Relaxed structures from a DFT study of O3 adsorbed on Rh(211) precovered with 1.7 acac per nm²

They can include metastable forms and reference structures, such as a clean host or a free molecule. Learned potentials proposed many of the starting structures, and made any amorphous part.

A slab (C15H21O9Rh120), relaxed in rev-vdW-DF2 with the first 60 atoms held:
165
Lattice="13.4753 0 0 -2.6951 13.2031 0 0 0 25" pbc="T T F"
Rh 6.738 0 6
Rh -0.27 1.32 6
Rh 6.199 2.641 6
Rh -0.808 3.961 6
Rh 5.66 5.281 6
Rh -1.347 6.601 6
Rh 5.121 7.922 6
Rh -1.887 9.242 6
Rh 4.582 10.562 6
Rh -2.426 11.883 6
Rh 2.156 0.44 6.778
Rh 8.624 1.76 6.778
Rh 1.617 3.081 6.778
Rh 8.085 4.401 6.778
Rh 1.078 5.721 6.778
Rh 7.546 7.042 6.778
Rh 0.539 8.362 6.778
Rh 7.007 9.682 6.778
Rh 0 11.002 6.778
Rh 6.468 12.323 6.778
Rh 11.05 0.88 7.556
Rh 4.043 2.2 7.556
Rh 10.511 3.521 7.556
Rh 3.504 4.841 7.556
Rh 9.972 6.161 7.556
Rh 2.965 7.482 7.556
Rh 9.433 8.802 7.556
Rh 2.426 10.122 7.556
Rh 8.894 11.443 7.556
Rh 1.887 12.763 7.556
Rh 0 0 8.334
Rh 6.468 1.32 8.334
Rh -0.539 2.641 8.334
Rh 5.929 3.961 8.334
Rh -1.078 5.281 8.334
Rh 5.39 6.601 8.334
Rh -1.617 7.922 8.334
Rh 4.851 9.242 8.334
Rh -2.156 10.562 8.334
Rh 4.312 11.883 8.334
Rh 8.894 0.44 9.112
Rh 1.887 1.76 9.112
Rh 8.355 3.081 9.112
Rh 1.347 4.401 9.112
Rh 7.816 5.721 9.112
Rh 0.808 7.042 9.112
Rh 7.277 8.362 9.112
Rh 0.27 9.682 9.112
Rh 6.738 11.002 9.112
Rh -0.269 12.323 9.112
Rh 4.312 0.88 9.89
Rh 10.78 2.2 9.89
Rh 3.773 3.521 9.89
Rh 10.241 4.841 9.89
Rh 3.234 6.161 9.89
Rh 9.702 7.482 9.89
Rh 2.695 8.802 9.89
Rh 9.163 10.122 9.89
Rh 2.156 11.443 9.89
Rh 8.624 12.763 9.89
Rh 13.187 1.321 10.637
Rh 6.178 2.64 10.645
Rh 5.644 5.286 10.641
Rh 11.579 9.232 10.634
Rh 11.037 11.871 10.632
Rh 12.64 3.946 10.696
Rh 12.103 6.587 10.667
Rh 5.099 7.924 10.655
Rh 4.56 10.557 10.654
Rh 4.016 13.199 10.652
Rh 2.149 0.439 11.385
Rh 8.591 1.75 11.402
Rh 1.57 3.094 11.444
Rh 8.061 4.403 11.397
Rh 1.056 5.725 11.39
Rh 7.516 7.041 11.405
Rh 0.516 8.357 11.421
Rh 6.988 9.686 11.401
Rh -0.006 10.986 11.411
Rh 6.436 12.314 11.407
Rh 11.041 0.834 12.19
Rh 4.048 2.211 12.178
Rh 10.474 3.514 12.176
Rh 3.46 4.838 12.229
Rh 9.965 6.196 12.218
Rh 2.979 7.473 12.238
Rh 9.437 8.812 12.18
Rh 2.425 10.115 12.197
Rh 8.894 11.442 12.201
Rh 1.901 12.773 12.232
Rh -2.631 13.143 12.938
Rh 6.456 1.333 13.026
Rh 5.918 3.994 12.974
Rh -1.061 5.277 13.044
Rh 5.394 6.61 13.006
Rh 11.851 7.929 13.002
Rh 4.877 9.252 13.034
Rh -2.126 10.555 12.979
Rh 4.324 11.885 13.034
Rh 12.939 2.516 13.118
Rh 8.832 0.447 13.689
Rh 1.914 1.722 13.681
Rh 8.313 3.093 13.694
Rh 7.833 5.718 13.701
Rh 0.824 7.041 13.674
Rh 7.255 8.37 13.688
Rh 6.742 11.038 13.701
Rh -0.246 12.325 13.685
Rh 1.266 4.375 13.816
Rh 0.254 9.686 13.765
Rh 10.624 2.209 14.443
Rh 3.793 3.509 14.45
Rh 10.186 4.797 14.449
Rh 9.172 10.131 14.432
Rh 4.289 0.893 14.501
Rh 3.257 6.132 14.484
Rh 9.659 7.494 14.5
Rh 2.662 8.791 14.487
Rh 2.174 11.438 14.452
Rh 8.751 12.802 14.506
O 12.379 1.516 14.857
O -1.049 5.261 15.065
O 0.109 4.49 15.428
O -0.256 9.384 15.816
H 6.639 5.414 16.218
H -1.526 12.291 16.168
H 5.677 6.922 16.316
H 11.1 10.039 16.295
C 10.055 10.368 16.349
O 3.969 1.409 16.427
H 5.644 3.307 16.401
C 4.618 3.689 16.406
O 9.53 8.053 16.433
O 2.202 11.059 16.419
C 3.584 2.679 16.526
C 4.498 5.13 16.501
C 0.468 8.628 16.525
C 1.924 8.637 16.507
C 9.085 9.31 16.515
C 2.727 9.852 16.516
H 4.79 10.445 16.51
C 9.867 11.804 16.539
H 1.466 2.342 16.65
O 3.376 5.777 16.565
O 8.717 12.377 16.605
H 0.133 0.47 16.688
C 5.778 5.9 16.704
H 7.008 8.827 16.692
C -2.363 12.604 16.818
H 2.386 7.784 17.014
H 0.08 6.632 17.141
H 4.515 8.77 17.099
C 4.12 9.794 17.091
H 7.405 10.529 17.124
C 2.247 2.919 17.165
H 1.975 3.979 17.159
C 7.745 9.488 17.172
H -1.304 7.747 17.365
C -0.214 7.655 17.44
H 5.986 5.95 17.788
H -2.047 12.414 17.859
H 4.091 10.178 18.125
H 2.299 2.558 18.208
H 7.833 9.182 18.23
H 0.123 7.796 18.479

A slab (C15H21O9Rh120), relaxed in rev-vdW-DF2 with the first 60 atoms held:
165
Lattice="13.4753 0 0 -2.6951 13.2031 0 0 0 25" pbc="T T F"
Rh 6.738 0 6
Rh -0.27 1.32 6
Rh 6.199 2.641 6
Rh -0.808 3.961 6
Rh 5.66 5.281 6
Rh -1.347 6.601 6
Rh 5.121 7.922 6
Rh -1.887 9.242 6
Rh 4.582 10.562 6
Rh -2.426 11.883 6
Rh 2.156 0.44 6.778
Rh 8.624 1.76 6.778
Rh 1.617 3.081 6.778
Rh 8.085 4.401 6.778
Rh 1.078 5.721 6.778
Rh 7.546 7.042 6.778
Rh 0.539 8.362 6.778
Rh 7.007 9.682 6.778
Rh 0 11.002 6.778
Rh 6.468 12.323 6.778
Rh 11.05 0.88 7.556
Rh 4.043 2.2 7.556
Rh 10.511 3.521 7.556
Rh 3.504 4.841 7.556
Rh 9.972 6.161 7.556
Rh 2.965 7.482 7.556
Rh 9.433 8.802 7.556
Rh 2.426 10.122 7.556
Rh 8.894 11.443 7.556
Rh 1.887 12.763 7.556
Rh 0 0 8.334
Rh 6.468 1.32 8.334
Rh -0.539 2.641 8.334
Rh 5.929 3.961 8.334
Rh -1.078 5.281 8.334
Rh 5.39 6.601 8.334
Rh -1.617 7.922 8.334
Rh 4.851 9.242 8.334
Rh -2.156 10.562 8.334
Rh 4.312 11.883 8.334
Rh 8.894 0.44 9.112
Rh 1.887 1.76 9.112
Rh 8.355 3.081 9.112
Rh 1.347 4.401 9.112
Rh 7.816 5.721 9.112
Rh 0.808 7.042 9.112
Rh 7.277 8.362 9.112
Rh 0.27 9.682 9.112
Rh 6.738 11.002 9.112
Rh -0.269 12.323 9.112
Rh 4.312 0.88 9.89
Rh 10.78 2.2 9.89
Rh 3.773 3.521 9.89
Rh 10.241 4.841 9.89
Rh 3.234 6.161 9.89
Rh 9.702 7.482 9.89
Rh 2.695 8.802 9.89
Rh 9.163 10.122 9.89
Rh 2.156 11.443 9.89
Rh 8.624 12.763 9.89
Rh 13.187 1.323 10.641
Rh 6.18 2.639 10.641
Rh 5.64 5.293 10.647
Rh 11.585 9.226 10.638
Rh 11.042 11.873 10.634
Rh 4.017 13.197 10.648
Rh 12.634 3.944 10.716
Rh 12.104 6.576 10.678
Rh 5.103 7.922 10.661
Rh 4.562 10.557 10.654
Rh 2.15 0.435 11.385
Rh 8.587 1.749 11.404
Rh 1.568 3.085 11.438
Rh 8.06 4.408 11.394
Rh 1.042 5.71 11.404
Rh 7.53 7.047 11.397
Rh 6.991 9.687 11.402
Rh -0.003 10.979 11.414
Rh 6.437 12.316 11.408
Rh 0.518 8.341 11.451
Rh 11.046 0.839 12.19
Rh 4.05 2.198 12.171
Rh 10.454 3.505 12.164
Rh 3.51 4.835 12.19
Rh 9.952 6.208 12.21
Rh 2.982 7.479 12.22
Rh 9.439 8.82 12.184
Rh 2.425 10.114 12.194
Rh 8.9 11.45 12.202
Rh 1.9 12.767 12.23
Rh -2.627 13.159 12.94
Rh 6.443 1.312 13.017
Rh 5.929 3.995 12.963
Rh 5.372 6.625 13.037
Rh -1.613 7.929 13.004
Rh 4.882 9.259 13.031
Rh -2.121 10.562 12.98
Rh 4.325 11.88 13.034
Rh 12.392 5.262 13.123
Rh -0.514 2.562 13.159
Rh 8.828 0.453 13.689
Rh 1.919 1.743 13.682
Rh 8.293 3.087 13.692
Rh 7.8 5.723 13.706
Rh 0.813 7.018 13.744
Rh 7.249 8.368 13.691
Rh 6.745 11.045 13.701
Rh -0.244 12.329 13.688
Rh 1.348 4.371 13.78
Rh 0.267 9.672 13.767
Rh 10.618 2.192 14.432
Rh 3.863 3.506 14.446
Rh 9.173 10.144 14.432
Rh 4.287 0.892 14.498
Rh 10.103 4.799 14.452
Rh 3.249 6.122 14.503
Rh 9.65 7.521 14.505
Rh 2.687 8.816 14.489
Rh 2.174 11.443 14.458
Rh 8.764 12.815 14.51
O 12.389 1.565 14.878
O 11.816 5.347 14.982
O 1.337 5.75 15.209
O -0.223 9.43 15.827
H 7.017 5.754 16.121
H 5.897 3.115 16.233
H -1.509 12.31 16.162
C 4.943 3.654 16.275
H 11.107 10.071 16.285
C 10.063 10.402 16.343
O 4.004 1.468 16.42
O 9.534 8.089 16.435
O 2.294 11.049 16.419
C 3.789 2.78 16.498
O 4.14 5.923 16.469
C 1.947 8.635 16.5
C 0.49 8.665 16.539
C 9.091 9.347 16.517
C 2.788 9.825 16.5
H 4.854 10.398 16.506
C 9.88 11.84 16.53
C 5.069 5.064 16.598
O 8.73 12.415 16.607
H 0.163 0.504 16.666
H 7.018 8.856 16.7
H 1.671 2.705 16.827
C -2.345 12.636 16.806
C 6.414 5.551 17.039
H -0.085 6.699 17.031
H 2.39 7.766 16.998
H 4.569 8.686 16.977
C 4.187 9.714 17.051
H 7.407 10.565 17.113
H 2.407 4.286 17.221
C 7.751 9.525 17.173
C 2.557 3.201 17.252
C -0.212 7.712 17.457
H -1.286 7.933 17.501
H 6.967 4.807 17.627
H 6.324 6.5 17.581
H -2.035 12.451 17.85
H 4.18 10.021 18.112
H 7.841 9.235 18.235
H 2.659 2.87 18.3
H 0.239 7.709 18.46

A slab (C15H21O9Rh120), relaxed in rev-vdW-DF2 with the first 60 atoms held:
165
Lattice="13.4753 0 0 -2.6951 13.2031 0 0 0 25" pbc="T T F"
Rh 6.738 0 6
Rh -0.27 1.32 6
Rh 6.199 2.641 6
Rh -0.808 3.961 6
Rh 5.66 5.281 6
Rh -1.347 6.601 6
Rh 5.121 7.922 6
Rh -1.887 9.242 6
Rh 4.582 10.562 6
Rh -2.426 11.883 6
Rh 2.156 0.44 6.778
Rh 8.624 1.76 6.778
Rh 1.617 3.081 6.778
Rh 8.085 4.401 6.778
Rh 1.078 5.721 6.778
Rh 7.546 7.042 6.778
Rh 0.539 8.362 6.778
Rh 7.007 9.682 6.778
Rh 0 11.002 6.778
Rh 6.468 12.323 6.778
Rh 11.05 0.88 7.556
Rh 4.043 2.2 7.556
Rh 10.511 3.521 7.556
Rh 3.504 4.841 7.556
Rh 9.972 6.161 7.556
Rh 2.965 7.482 7.556
Rh 9.433 8.802 7.556
Rh 2.426 10.122 7.556
Rh 8.894 11.443 7.556
Rh 1.887 12.763 7.556
Rh 0 0 8.334
Rh 6.468 1.32 8.334
Rh -0.539 2.641 8.334
Rh 5.929 3.961 8.334
Rh -1.078 5.281 8.334
Rh 5.39 6.601 8.334
Rh -1.617 7.922 8.334
Rh 4.851 9.242 8.334
Rh -2.156 10.562 8.334
Rh 4.312 11.883 8.334
Rh 8.894 0.44 9.112
Rh 1.887 1.76 9.112
Rh 8.355 3.081 9.112
Rh 1.347 4.401 9.112
Rh 7.816 5.721 9.112
Rh 0.808 7.042 9.112
Rh 7.277 8.362 9.112
Rh 0.27 9.682 9.112
Rh 6.738 11.002 9.112
Rh -0.269 12.323 9.112
Rh 4.312 0.88 9.89
Rh 10.78 2.2 9.89
Rh 3.773 3.521 9.89
Rh 10.241 4.841 9.89
Rh 3.234 6.161 9.89
Rh 9.702 7.482 9.89
Rh 2.695 8.802 9.89
Rh 9.163 10.122 9.89
Rh 2.156 11.443 9.89
Rh 8.624 12.763 9.89
Rh 5.647 5.278 10.649
Rh 12.109 6.596 10.648
Rh 5.097 7.92 10.65
Rh 11.569 9.24 10.643
Rh 4.564 10.567 10.649
Rh 11.028 11.888 10.647
Rh 6.725 -0.001 10.656
Rh 13.188 1.329 10.655
Rh 6.181 2.636 10.657
Rh 12.649 3.957 10.657
Rh 2.132 0.464 11.439
Rh 8.612 1.738 11.43
Rh 1.599 3.089 11.429
Rh 8.071 4.389 11.383
Rh 1.056 5.704 11.429
Rh 7.527 7.044 11.385
Rh 0.522 8.348 11.387
Rh 6.978 9.687 11.401
Rh -0.023 11.004 11.39
Rh 6.458 12.336 11.434
Rh 11.071 0.86 12.217
Rh 4.057 2.197 12.235
Rh 10.524 3.521 12.233
Rh 3.503 4.829 12.185
Rh 9.974 6.159 12.186
Rh 2.965 7.479 12.233
Rh 9.437 8.8 12.203
Rh 2.433 10.124 12.179
Rh 8.91 11.429 12.231
Rh 1.902 12.76 12.201
Rh 0.019 0.014 12.999
Rh 6.477 1.329 13.012
Rh 12.913 2.643 13.005
Rh 5.896 3.964 13.044
Rh -1.079 5.292 13.02
Rh 5.403 6.606 13.006
Rh 11.854 7.93 12.998
Rh 4.84 9.247 13.013
Rh -2.138 10.557 13.012
Rh 4.335 11.884 13.016
Rh 1.889 1.74 13.737
Rh 8.324 3.145 13.671
Rh 7.756 5.714 13.669
Rh 0.793 7.076 13.684
Rh 7.216 8.364 13.674
Rh 0.233 9.665 13.669
Rh 6.753 11.008 13.701
Rh -0.308 12.308 13.675
Rh 8.86 0.453 13.803
Rh 1.276 4.435 13.852
Rh 9.625 7.442 14.439
Rh 2.084 11.399 14.438
Rh 4.348 0.827 14.464
Rh 10.667 2.225 14.506
Rh 3.807 3.422 14.509
Rh 10.196 4.879 14.474
Rh 3.261 6.241 14.458
Rh 2.647 8.826 14.479
Rh 9.151 10.058 14.472
Rh 8.673 12.706 14.498
O 2.114 2.548 15.731
O 8.726 0.751 15.759
C 1.131 3.448 15.886
H 13.061 1.937 15.952
C 1.398 4.852 16.024
O 3.858 4.909 16.025
H -0.877 7.496 16.014
O 9.681 1.69 16.09
O 9.39 12.914 16.061
H 4.945 11.409 16.159
H 12.49 3.621 16.299
C 2.683 5.483 16.346
O 10.785 5.555 16.292
O 3.101 9.494 16.335
C -0.164 2.901 16.42
H 0.534 5.433 16.361
C 10.574 6.87 16.36
C 2.902 10.813 16.396
O 4.379 0.458 16.519
C 9.2 7.309 16.546
O 9.412 9.718 16.525
C 1.518 11.254 16.512
C 11.775 7.702 16.719
C 8.707 8.655 16.713
H 11.545 8.775 16.707
H 0.797 10.449 16.689
C 1.008 12.588 16.728
H 8.483 6.511 16.763
H 6.622 8.046 16.84
C 4.088 11.633 16.813
H 3.884 12.708 16.787
H -1.053 11.923 16.935
H 1.895 0.498 17.028
H 6.917 9.816 16.974
C 7.299 8.821 17.229
C -0.384 12.722 17.287
H -0.037 2.711 17.502
C 2.731 6.457 17.493
H 1.871 7.139 17.462
H 3.652 7.053 17.46
H -1.37 7.41 17.732
H 4.365 11.341 17.843
H 7.322 8.726 18.329
H 2.703 5.897 18.445
H -0.323 12.643 18.387

A slab (C15H21O9Rh120), relaxed in rev-vdW-DF2 with the first 60 atoms held:
165
Lattice="13.4753 0 0 -2.6951 13.2031 0 0 0 25" pbc="T T F"
Rh 6.738 0 6
Rh -0.27 1.32 6
Rh 6.199 2.641 6
Rh -0.808 3.961 6
Rh 5.66 5.281 6
Rh -1.347 6.601 6
Rh 5.121 7.922 6
Rh -1.887 9.242 6
Rh 4.582 10.562 6
Rh -2.426 11.883 6
Rh 2.156 0.44 6.778
Rh 8.624 1.76 6.778
Rh 1.617 3.081 6.778
Rh 8.085 4.401 6.778
Rh 1.078 5.721 6.778
Rh 7.546 7.042 6.778
Rh 0.539 8.362 6.778
Rh 7.007 9.682 6.778
Rh 0 11.002 6.778
Rh 6.468 12.323 6.778
Rh 11.05 0.88 7.556
Rh 4.043 2.2 7.556
Rh 10.511 3.521 7.556
Rh 3.504 4.841 7.556
Rh 9.972 6.161 7.556
Rh 2.965 7.482 7.556
Rh 9.433 8.802 7.556
Rh 2.426 10.122 7.556
Rh 8.894 11.443 7.556
Rh 1.887 12.763 7.556
Rh 0 0 8.334
Rh 6.468 1.32 8.334
Rh -0.539 2.641 8.334
Rh 5.929 3.961 8.334
Rh -1.078 5.281 8.334
Rh 5.39 6.601 8.334
Rh -1.617 7.922 8.334
Rh 4.851 9.242 8.334
Rh -2.156 10.562 8.334
Rh 4.312 11.883 8.334
Rh 8.894 0.44 9.112
Rh 1.887 1.76 9.112
Rh 8.355 3.081 9.112
Rh 1.347 4.401 9.112
Rh 7.816 5.721 9.112
Rh 0.808 7.042 9.112
Rh 7.277 8.362 9.112
Rh 0.27 9.682 9.112
Rh 6.738 11.002 9.112
Rh -0.269 12.323 9.112
Rh 4.312 0.88 9.89
Rh 10.78 2.2 9.89
Rh 3.773 3.521 9.89
Rh 10.241 4.841 9.89
Rh 3.234 6.161 9.89
Rh 9.702 7.482 9.89
Rh 2.695 8.802 9.89
Rh 9.163 10.122 9.89
Rh 2.156 11.443 9.89
Rh 8.624 12.763 9.89
Rh 5.647 5.278 10.649
Rh 12.109 6.596 10.648
Rh 5.097 7.92 10.65
Rh 11.569 9.24 10.644
Rh 4.563 10.567 10.649
Rh 11.028 11.888 10.647
Rh 6.725 -0.001 10.656
Rh 13.188 1.329 10.655
Rh 6.181 2.636 10.657
Rh 12.649 3.957 10.657
Rh 2.132 0.464 11.439
Rh 8.612 1.738 11.43
Rh 1.599 3.089 11.429
Rh 8.071 4.389 11.383
Rh 1.056 5.704 11.429
Rh 7.527 7.044 11.385
Rh 0.522 8.348 11.387
Rh 6.978 9.687 11.401
Rh -0.023 11.004 11.39
Rh 6.458 12.336 11.433
Rh 11.071 0.861 12.217
Rh 4.057 2.197 12.235
Rh 10.524 3.52 12.232
Rh 3.503 4.829 12.185
Rh 9.973 6.159 12.185
Rh 2.965 7.479 12.232
Rh 9.437 8.8 12.203
Rh 2.433 10.124 12.179
Rh 8.909 11.43 12.231
Rh 1.901 12.76 12.201
Rh 0.019 0.014 12.999
Rh 6.477 1.329 13.012
Rh 12.913 2.643 13.005
Rh 5.895 3.963 13.044
Rh -1.079 5.292 13.02
Rh 5.403 6.606 13.006
Rh 11.854 7.93 12.999
Rh 4.839 9.246 13.013
Rh -2.139 10.557 13.013
Rh 4.334 11.884 13.016
Rh 1.889 1.74 13.737
Rh 8.324 3.144 13.67
Rh 7.755 5.713 13.668
Rh 0.792 7.076 13.684
Rh 7.216 8.364 13.674
Rh 0.232 9.664 13.669
Rh 6.752 11.009 13.7
Rh -0.309 12.307 13.675
Rh 8.86 0.453 13.803
Rh 1.276 4.435 13.852
Rh 9.623 7.44 14.44
Rh 2.084 11.4 14.438
Rh 4.348 0.827 14.464
Rh 10.666 2.224 14.506
Rh 3.807 3.422 14.509
Rh 10.198 4.878 14.473
Rh 3.262 6.241 14.457
Rh 2.647 8.827 14.479
Rh 9.15 10.057 14.471
Rh 8.672 12.706 14.497
O 2.113 2.549 15.731
O 8.725 0.751 15.759
H 13.059 1.94 15.949
C 1.13 3.45 15.885
C 1.398 4.854 16.024
O 3.859 4.909 16.025
H -0.891 7.524 16.026
O 9.681 1.689 16.091
O 9.394 12.907 16.059
H 4.944 11.412 16.158
H 12.49 3.625 16.299
C 2.684 5.484 16.346
O 10.794 5.558 16.288
O 3.101 9.495 16.335
C -0.165 2.903 16.419
H 0.535 5.436 16.361
C 10.567 6.87 16.361
C 2.901 10.814 16.395
O 4.377 0.458 16.52
C 9.187 7.29 16.544
O 9.359 9.701 16.527
C 1.517 11.255 16.512
C 11.756 7.716 16.73
C 8.673 8.627 16.714
H 11.512 8.785 16.723
H 0.797 10.449 16.689
C 1.007 12.587 16.729
H 8.48 6.481 16.756
C 4.087 11.634 16.813
H 3.882 12.71 16.787
H 6.603 7.969 16.855
H 6.852 9.749 16.946
H -1.056 11.927 16.929
H 1.897 0.501 17.041
C 7.26 8.769 17.224
C -0.385 12.72 17.289
H -0.038 2.711 17.501
C 2.732 6.458 17.492
H 1.872 7.14 17.462
H 3.652 7.055 17.457
H -1.388 7.421 17.742
H 4.365 11.342 17.841
H 7.285 8.703 18.326
H 2.706 5.9 18.444
H -0.324 12.629 18.389

A slab (C15H21O9Rh120), relaxed in rev-vdW-DF2 with the first 60 atoms held:
165
Lattice="13.4753 0 0 -2.6951 13.2031 0 0 0 27.5" pbc="T T F"
Rh 6.738 0 6
Rh -0.27 1.32 6
Rh 6.199 2.641 6
Rh -0.808 3.961 6
Rh 5.66 5.281 6
Rh -1.347 6.601 6
Rh 5.121 7.922 6
Rh -1.887 9.242 6
Rh 4.582 10.562 6
Rh -2.426 11.883 6
Rh 2.156 0.44 6.778
Rh 8.624 1.76 6.778
Rh 1.617 3.081 6.778
Rh 8.085 4.401 6.778
Rh 1.078 5.721 6.778
Rh 7.546 7.042 6.778
Rh 0.539 8.362 6.778
Rh 7.007 9.682 6.778
Rh 0 11.002 6.778
Rh 6.468 12.323 6.778
Rh 11.05 0.88 7.556
Rh 4.043 2.2 7.556
Rh 10.511 3.521 7.556
Rh 3.504 4.841 7.556
Rh 9.972 6.161 7.556
Rh 2.965 7.482 7.556
Rh 9.433 8.802 7.556
Rh 2.426 10.122 7.556
Rh 8.894 11.443 7.556
Rh 1.887 12.763 7.556
Rh 0 0 8.334
Rh 6.468 1.32 8.334
Rh -0.539 2.641 8.334
Rh 5.929 3.961 8.334
Rh -1.078 5.281 8.334
Rh 5.39 6.601 8.334
Rh -1.617 7.922 8.334
Rh 4.851 9.242 8.334
Rh -2.156 10.562 8.334
Rh 4.312 11.883 8.334
Rh 8.894 0.44 9.112
Rh 1.887 1.76 9.112
Rh 8.355 3.081 9.112
Rh 1.347 4.401 9.112
Rh 7.816 5.721 9.112
Rh 0.808 7.042 9.112
Rh 7.277 8.362 9.112
Rh 0.27 9.682 9.112
Rh 6.738 11.002 9.112
Rh -0.269 12.323 9.112
Rh 4.312 0.88 9.89
Rh 10.78 2.2 9.89
Rh 3.773 3.521 9.89
Rh 10.241 4.841 9.89
Rh 3.234 6.161 9.89
Rh 9.702 7.482 9.89
Rh 2.695 8.802 9.89
Rh 9.163 10.122 9.89
Rh 2.156 11.443 9.89
Rh 8.624 12.763 9.89
Rh 13.185 1.317 10.647
Rh 5.649 5.276 10.646
Rh 5.104 7.918 10.644
Rh 11.034 11.878 10.646
Rh 4.021 13.199 10.649
Rh 6.177 2.636 10.656
Rh 12.64 3.96 10.658
Rh 12.106 6.595 10.655
Rh 11.561 9.238 10.655
Rh 4.556 10.563 10.651
Rh 2.141 0.44 11.392
Rh 8.596 1.762 11.396
Rh 1.587 3.078 11.396
Rh 8.059 4.404 11.428
Rh 1.054 5.719 11.395
Rh 7.537 7.031 11.415
Rh 0.506 8.353 11.4
Rh 6.984 9.675 11.395
Rh -0.03 10.991 11.404
Rh 6.445 12.322 11.391
Rh 11.045 0.888 12.208
Rh 4.041 2.232 12.213
Rh 10.511 3.512 12.242
Rh 3.505 4.851 12.179
Rh 9.969 6.155 12.204
Rh 2.961 7.477 12.203
Rh 9.436 8.817 12.239
Rh 2.429 10.093 12.215
Rh 8.898 11.45 12.182
Rh 1.886 12.761 12.186
Rh 0.033 0.01 12.996
Rh 6.459 1.315 13.035
Rh -0.533 2.643 13.013
Rh 5.916 3.962 13.023
Rh -1.059 5.289 13.042
Rh 5.412 6.615 12.986
Rh 11.855 7.925 13.025
Rh 4.853 9.243 13.009
Rh 11.312 10.567 13.036
Rh 4.317 11.882 13.04
Rh 8.858 0.433 13.683
Rh 1.892 1.765 13.693
Rh 8.327 3.042 13.687
Rh 1.328 4.399 13.682
Rh 0.784 7.045 13.692
Rh 7.27 8.384 13.682
Rh 0.259 9.68 13.7
Rh 6.71 11.005 13.672
Rh -0.28 12.321 13.695
Rh 7.791 5.729 13.764
Rh 4.264 0.849 14.42
Rh 3.257 6.152 14.44
Rh 9.697 7.482 14.449
Rh 2.096 11.447 14.417
Rh 8.638 12.761 14.433
Rh 10.758 2.165 14.481
Rh 3.733 3.515 14.507
Rh 10.192 4.821 14.481
Rh 2.669 8.78 14.485
Rh 9.107 10.146 14.505
O 7.302 5.472 15.833
H 0.668 1.48 16.209
H 6.149 8.076 16.223
H -0.297 2.988 16.354
O 3.486 4.06 16.434
H 5.154 5.96 16.354
C 4.127 6.341 16.382
O 9.7 7.153 16.425
H 5.181 9.583 16.432
O 8.746 10.68 16.422
H 10.446 12.56 16.429
C 9.424 12.953 16.409
C 12.012 1.192 16.51
C 8.035 4.663 16.48
C 9.485 4.732 16.525
C 3.097 5.332 16.523
C 10.251 5.965 16.54
H -1.172 6.595 16.507
C 4.014 7.78 16.51
O 2.899 8.436 16.537
C 8.378 11.955 16.51
O 10.888 1.841 16.555
H 0.994 4.973 16.637
H 6.257 11.631 16.571
C -0.188 1.957 16.715
C 5.293 8.537 16.742
H 6.364 3.368 16.876
H 9.968 3.888 17.025
H 9.459 0.074 17.081
H 12.065 4.923 17.123
C 11.65 5.939 17.101
H 1.483 6.628 17.144
C 7.022 12.212 17.107
C 1.759 5.567 17.158
C 7.352 3.601 17.294
H 7.972 2.695 17.36
H 0.052 1.98 17.795
H 5.517 8.512 17.824
H 11.623 6.337 18.13
H 1.801 5.205 18.201
H 7.036 11.866 18.156
H 7.214 3.98 18.321
O 2.443 1.194 18.862
O 2.651 2.369 19.362
O 1.603 3.115 19.568
